DFT results

formula & system & method & remark & lg(D / cm² s⁻¹) at 100 °C for q = +1 & lg(D / cm² s⁻¹) at 200 °C for q = +1 & lg(D / cm² s⁻¹) at 300 °C for q = +1 & lg(D / cm² s⁻¹) at 400 °C for q = +1 \\
\hline
H at an interstitial site in low-density amorphous InGaZnO4, ρ = 5.24 g cm⁻³ & sample average & DD-PBE0 + transition-state theory with r2SCAN prefactors & a learned potential made the glass; the activation energy is too high, to judge by measurements & -18.7 & -15.1 & -12.8 & -11.2 \\